Simulation summary

Formula; Case; Functional; Remark; Result
amorphous In-Ga oxide (In:Ga = 1:2); Ga atom (bonded to 5 O at 1.86 to 2.10 Å), defect-free, quenched sample 8; LAK on r²SCAN geometries; "such values missed their lab check; a learned potential made the glass"; NQCC C_Q for Ga-71 23.8 MHz
amorphous In-Ga-Zn-O (In:Ga:Zn = 2:3:1); "Ga atom (bonded to 4 O; 3.73 Å from the defect) at an O vacancy (charge 0; the missing O was bonded to 1 In, 1 Ga and 1 Zn; nearest metals In at 1.8 Å, Ga at 2.0 Å, Zn at 2.2 Å, In at 3.3 Å and In at 3.5 Å)"; LAK on r²SCAN geometries; "such values missed their lab check; a learned potential made the glass; includes a lasting rearrangement of the glass; the sign means little, as η is near 1"; NQCC C_Q for Ga-71 12.6 MHz
amorphous In-Ga-Zn oxide (In:Ga:Zn = 1:4:1); Ga atom (bonded to 4 O at 1.82 to 1.90 Å) (the higher in coupling of 2 such), defect-free, quenched sample 7; r²SCAN with semicore states; "such values missed their lab check; a learned potential made the glass"; NQCC C_Q for Ga-71 13.1 MHz
amorphous In-Ga oxide (In:Ga = 3:1); "Ga atom (bonded to 4 O; 3.87 Å from the defect) at an O vacancy (charge 0; the missing O was bonded to 3 In; nearest metals In at 1.6 Å, In at 1.8 Å, In at 2.3 Å, Ga at 3.6 Å and In at 3.8 Å)"; DFT (r2SCAN); "such values missed their lab check; a learned potential made the glass; the sign means little, as η is near 1"; "NQCC C_Q for Ga-71 18.4 MHz; electric-field-gradient (EFG) asymmetry η 0.91"
amorphous Ga-Zn-O with Ga:Zn = 1:2; "Ga atom (bonded to 4 O; 3.35 Å from the defect) at an O vacancy holding one H (charge -1; as H on metal; the missing O was bonded to 1 Ga and 3 Zn; nearest metals Ga at 1.8 Å, Zn at 2.1 Å, Zn at 2.2 Å, Zn at 2.8 Å and Zn at 3.2 Å)"; LAK on r²SCAN geometries; "such values missed their lab check; a learned potential made the glass; metals trap two of the electrons, and in HSE06 such forms are almost never as stable as charge +1"; NQCC C_Q for Ga-71 20.9 MHz
amorphous In-Ga-Zn-O (In:Ga:Zn = 1:2:1); Ga atom (bonded to 4 O at 1.84 to 1.91 Å) (the lower in coupling of 2 such), defect-free, quenched sample 6; r²SCAN with semicore states; "such values missed their lab check; a learned potential made the glass"; NQCC C_Q for Ga-71 27.0 MHz
amorphous In-Ga-Zn-O (In:Ga:Zn = 3:2:1); "Ga atom (bonded to 4 O; 3.78 Å from the defect) at an O vacancy holding two H (charge +2; as one H on metal and a hydroxyl; the missing O was bonded to 1 In, 1 Ga and 1 Zn; nearest metals Zn at 1.9 Å, Ga at 1.9 Å, In at 2.3 Å, Ga at 3.3 Å and In at 3.7 Å)"; HSE06 on r²SCAN geometries; "such values missed their lab check; a learned potential made the glass"; NQCC C_Q for Ga-71 22.3 MHz
amorphous In-Ga-Zn-O (In:Ga:Zn = 10:1:1); "Ga atom (bonded to 5 O; to 4 O without the defect; 3.36 Å from the defect) at interstitial H (charge -1; as a hydroxyl; nearest metals Zn at 2.5 Å, In at 2.6 Å, In at 2.8 Å, In at 2.9 Å and In at 3.3 Å)"; HSE06 on r²SCAN geometries; "such values missed their lab check; a learned potential made the glass; it may ionize in a larger cell; metals trap two of the electrons, and in HSE06 such forms are almost never as stable as charge +1"; NQCC C_Q for Ga-71 -12.5 MHz
amorphous Ga-Zn-O with Ga:Zn = 5:1; "Ga atom (with a share of the trapped electrons; neighbours O at 1.85, 1.89 and 1.94 Å; nearest metal Ga at 2.42 Å; 1.59 Å from the defect) at an O vacancy holding one H (charge -1; as H on metal; the missing O was bonded to 2 Ga and 1 Zn; nearest metals Ga at 1.6 Å, Ga at 1.6 Å, Zn at 2.3 Å, Ga at 2.9 Å and Ga at 3.1 Å)"; DFT (r2SCAN); "such values missed their lab check; a learned potential made the glass; metals trap two of the electrons"; "NQCC C_Q for Ga-71 21.0 MHz; electric-field-gradient (EFG) asymmetry η 0.76"
glassy Ga2O3; "Ga atom (bonded to 5 O; 3.64 Å from the defect) at an O vacancy with one H 2.3 Å away (charge -1; as H on metal; the missing O was bonded to 3 Ga; the metals nearest to the vacant site are Ga at 1.0 Å, Ga at 1.7 Å, Ga at 3.0 Å, Ga at 3.5 Å and Ga at 3.6 Å)"; HSE06 on r²SCAN geometries; "such values missed their lab check; a learned potential made the glass; metals trap two of the electrons; includes a lasting rearrangement of the glass"; NQCC C_Q for Ga-71 -9.1 MHz
amorphous Ga-Zn-O with Ga:Zn = 2:1; "Ga atom (bonded to 5 O; to 4 O without the defect; 3.75 Å from the defect) at an O vacancy (charge +2; the missing O was bonded to 2 Ga and 1 Zn; nearest metals Ga at 1.9 Å, Ga at 2.0 Å, Zn at 2.0 Å, Zn at 3.2 Å and Ga at 3.3 Å)"; DFT (r2SCAN); "such values missed their lab check; a learned potential made the glass; includes a lasting rearrangement of the glass; the sign means little, as η is near 1"; "NQCC C_Q for Ga-71 -13.5 MHz; electric-field-gradient (EFG) asymmetry η 1"
amorphous In-Ga-O with In:Ga = 1:5; "Ga atom (bonded to 4 O; 2.90 Å from the defect) at interstitial H (charge -1; as a hydroxyl; nearest metals Ga at 2.5 Å, In at 2.7 Å, Ga at 2.7 Å, Ga at 2.9 Å and Ga at 2.9 Å)"; LAK on r²SCAN geometries; "such values missed their lab check; a learned potential made the glass; metals trap two of the electrons, and in HSE06 such forms are almost never as stable as charge +1"; NQCC C_Q for Ga-71 15.5 MHz
amorphous In-Ga-Zn-O (In:Ga:Zn = 5:1:3); "Ga atom (bonded to 4 O; 2.96 Å from the defect) at an O vacancy (charge +2; the missing O was bonded to 2 In and 1 Ga; nearest metals In at 1.4 Å, In at 2.5 Å, Zn at 2.9 Å, Ga at 3.0 Å and Zn at 3.3 Å)"; DFT (r2SCAN); "such values missed their lab check; a learned potential made the glass; includes a lasting rearrangement of the glass; the sign means little, as η is near 1"; "NQCC C_Q for Ga-71 10.0 MHz; electric-field-gradient (EFG) asymmetry η 0.96"
amorphous In-Ga-Zn-O (In:Ga:Zn = 1:3:6); "Ga atom (bonded to 4 O; 3.39 Å from the defect) at an O vacancy holding one H (charge -1; as H on metal; the missing O was bonded to 1 Ga and 3 Zn; nearest metals Zn at 1.9 Å, Zn at 2.0 Å, Ga at 2.1 Å, Zn at 2.7 Å and Ga at 2.8 Å)"; LAK on r²SCAN geometries; "such values missed their lab check; a learned potential made the glass; metals trap two of the electrons, and in HSE06 such forms are almost never as stable as charge +1"; NQCC C_Q for Ga-71 5.7 MHz
amorphous In-Ga-Zn-O (In:Ga:Zn = 1:3:2); Ga atom (bonded to 4 O at 1.86 to 1.94 Å), defect-free, quenched sample 6; LAK on r²SCAN geometries; "such values missed their lab check; a learned potential made the glass"; NQCC C_Q for Ga-71 25.8 MHz
amorphous Ga-Zn oxide (Ga:Zn = 1:1); "Ga atom (bonded to 4 O; 2.60 Å from the defect) at interstitial H (charge +1; as a hydroxyl; nearest metals Zn at 2.3 Å, Ga at 2.3 Å, Zn at 2.4 Å, Ga at 2.6 Å and Ga at 2.6 Å)"; LAK on r²SCAN geometries; "such values missed their lab check; a learned potential made the glass"; NQCC C_Q for Ga-71 -15.1 MHz
amorphous In-Ga-O with In:Ga = 1:1; Ga atom (bonded to 5 O at 1.86 to 2.25 Å), defect-free, quenched sample 6; r²SCAN with semicore states; "such values missed their lab check; a learned potential made the glass"; NQCC C_Q for Ga-71 -16.9 MHz
amorphous In-Ga-O with In:Ga = 2:1; "Ga atom (bonded to 5 O; 1.85 Å from the defect) at an O vacancy (charge 0; the missing O was bonded to 2 In and 2 Ga; nearest metals In at 1.8 Å, Ga at 1.8 Å, In at 2.1 Å, Ga at 2.3 Å and Ga at 3.7 Å)"; DFT (r2SCAN); "such values missed their lab check; a learned potential made the glass"; "NQCC C_Q for Ga-71 13.2 MHz; electric-field-gradient (EFG) asymmetry η 0.84"
amorphous Ga-Zn oxide (Ga:Zn = 1:5); "Ga atom (bonded to 4 O; 3.51 Å from the defect) at interstitial H (charge -1; as H on metal; nearest metals Zn at 1.6 Å, Zn at 1.7 Å, Ga at 3.3 Å, Zn at 3.4 Å and Zn at 3.5 Å)"; LAK on r²SCAN geometries; "such values missed their lab check; a learned potential made the glass; usually not the lowest form at this charge; includes a lasting rearrangement of the glass"; NQCC C_Q for Ga-71 14.1 MHz
amorphous In-Ga-Zn oxide (In:Ga:Zn = 3:1:1); Ga atom (bonded to 4 O at 1.83 to 1.85 Å), defect-free, quenched sample 5; r²SCAN with semicore states; "such values missed their lab check; a learned potential made the glass"; NQCC C_Q for Ga-71 -8.1 MHz
amorphous In-Ga-Zn oxide (In:Ga:Zn = 2:1:3); "Ga atom (bonded to 5 O; 3.33 Å from the defect) at an O vacancy (charge 0; the missing O was bonded to 3 In and 1 Zn; nearest metals Zn at 1.9 Å, In at 1.9 Å, In at 2.1 Å, In at 2.3 Å and Ga at 3.3 Å)"; HSE06 on r²SCAN geometries; "such values missed their lab check; a learned potential made the glass"; NQCC C_Q for Ga-71 11.9 MHz
amorphous In-Ga-Zn-O (In:Ga:Zn = 2:1:2); "Ga atom (bonded to 4 O; 3.53 Å from the defect) at an O vacancy (charge 0; the missing O was bonded to 2 In and 1 Zn; nearest metals In at 1.9 Å, Zn at 2.3 Å, Zn at 2.6 Å, In at 2.7 Å and Zn at 3.2 Å)"; LAK on r²SCAN geometries; "such values missed their lab check; a learned potential made the glass; it may ionize in a larger cell"; NQCC C_Q for Ga-71 10.9 MHz